{"compound": "the reaction Ru(C2H5)* → Ru(CH3CH)* + H* on Ru(10-15)", "method": "RPBE//rev-vdW-DF2", "remark": "this method puts whole depositions too far uphill", "reaction energy (each species adsorbed separately) [eV]": -0.33}
{"compound": "magnesium monoxide (MgO)", "system": "point defect N_O, defect charge -1, concentration 1e20 cm⁻³, carrier-phonon scattering not included", "method": "PBEsol (partly with r2SCAN force constants) + T-matrix and Boltzmann transport", "remark": "the same calculation in r2SCAN missed its lab check on dopants that give free carriers", "lattice thermal conductivity at 300 K (with only the defect's mass change) [W/(m K)]": 54.1}
{"compound": "indium gallium zinc oxide (InGaZnO4)", "space_group": "P2/m, monoclinic", "system": "Si_Ga-V_In pair, Ga and Zn ordered in rows, charge -1, spin 1/2, on the In site with 6 O at a mean 2.19 Å, about C1 symmetry, nucleus: Ga with 5 O at 1.87 to 2.15 Å, 4.79 Å from the atom with the most spin", "method": "r2SCAN on HSE06 geometries", "net spin on the atom (in its Voronoi cell) [electrons]": 0.000}
{"compound": "hafnium zirconate (HfZrO4)", "space_group": "Pc, monoclinic", "system": "point defect Pt_Hf, total magnetic moment 1 μB for q = -1 and 0 μB for q = -2, metastable configuration at q = -2", "method": "HISS", "remark": "one vibration describes it poorly; the host also self-traps holes; such barriers missed their lab check, and real ones can be far lower", "classical capture barrier from the configuration-coordinate curves (hole capture at charge -2) [eV]": 2.11, "Marcus capture barrier (hole capture at charge -2) [eV]": 0.79}
{"compound": "gaseous tris(tert-butyl)gallium (Ga(tBu)3)", "system": "C atom (bonded to 3 C and Ga; one of 3 alike), isolated molecular species", "method": "r2SCAN on r2SCAN+rVV10 geometries", "Bader charge of C (ground state) [e]": -0.22, "Bader charge of C (with the core hole, counting its charge) [e]": -1.09}
{"compound": "a-Al2O3 with a surface OH coverage of 7.2 per nm²", "system": "reaction [C6H5N]H* + Ru(EtCp)2 → [C6H5N]Ru(EtCp)* + EtCpH (Ru(EtCp)2 = bis(ethylcyclopentadienyl)ruthenium) at a full inhibitor layer of aniline (bound by aniline + OH* → C6H6N* + H2O; 4.5 per nm²), less one molecule per cell,, 1.11 nm² supercell, gas pressure 10 Pa", "method": "transition-state theory on HSE06-D3(BJ)//r2SCAN+rVV10", "remark": "not checked against measurements; a higher saddle may lie on the way; crowded by its periodic images; one patch of a glass that a learned potential made; the slab has a lower form; with estimated vibrations", "Arrhenius activation energy of the reaction from the adsorbed state (250 °C) [eV]": 4.11, "log10 of the rate constant of the reaction from the adsorbed state in s⁻¹ (250 °C)": -27.7}
{"compound": "reaction Pt(CH3)2(CO)2(g) + SiH3CH3(g) → PtSi(s) + 2 CO(g) + 3/2 H2(g) + 3 CH3(g)", "method": "ωB97M(2) with measured sublimation enthalpies and rev-vdW-DF2's formation energy of the solid", "remark": "the same calculation in ωB97M-V missed its lab check", "reaction enthalpy at 298 K [eV]": 4.00}
{"compound": "the gas-phase dissociative ionization e⁻ + GeI3 → GeI2⁺ + I + 2 e⁻", "method": "CCSD(T)//ωB97X-D3(BJ)", "remark": "not checked against measurements", "thermochemical threshold energy at 0 K [eV]": 9.92}
{"compound": "N_Ta in TaSi2(10-12) (Si-terminated, site depth 0.8 Å)", "system": "N does not stay on-site when relaxed", "method": "rev-vdW-DF2", "remark": "this method missed its lab check on pure metals; a host atom moved far off its site; metastable, as a structure with a displaced host atom lies lower", "substitution energy (N taken from gaseous NH3 minus 3/2 H2, Ta returned to solid Ta) [eV]": 2.94, "segregation energy (from the like site 4.2 Å deep, negative if this site is favored) [eV]": -1.83}
{"compound": "bare (110) surface of rutile GeO2", "system": "etch step HBr(g) → Br (on 1 Ge) + H (on 1 O) (HBr splitting its H-Br bond, starting over Ge and O), lateral cell size: 1.07 nm²", "method": "r2SCAN+rVV10", "remark": "not checked against measurements; sensitive to the slab's thickness", "reaction energy (from the separated reactants to the product) [eV]": -1.94}
{"compound": "electron-attachment-induced dissociation of gaseous HfF4·THF into HfF3·THF and a free F⁻ ion", "system": "thf: tetrahydrofuran", "method": "B2GP-PLYP-D3(BJ)//ωB97X-D3(BJ)", "remark": "not checked against measurements", "thermochemical threshold energy at 0 K [eV]": 3.67}
{"compound": "gas-phase dissociative ionization e⁻ + TiCl(OEt) → Ti(OEt)⁺ + Cl + 2 e⁻", "method": "PBE0-D3(BJ)//ωB97X-D3(BJ)", "remark": "not checked against measurements", "thermochemical threshold energy at 0 K [eV]": 11.24}